Simulation summary

Ta(NtBu)(NEt2)3 adsorbed on bare Cu(111), intact molecule, surface coverage 0.67 nm^-2 by r2SCAN+rVV10 -> shortest H-Cu bond length between adsorbate and surface 1.98 Å, largest adsorption-induced change in Ta-N bond length 0.038 Å, largest adsorption-induced change in C-H bond length 0.031 Å, largest C-C bond length change upon adsorption -0.011 Å
atomic H adsorbed on Al-terminated θ-CuAl2(001) precovered with 21.9 Cu per nm², 1.46 nm² surface supercell by rev-vdW-DF2 (remark: the surface itself rearranges; the layer rearranges into a lower form than its reference; an adsorbed state may be short-lived; the layer is metastable) -> minimum adsorbate–surface H–Cu distance 1.70 Å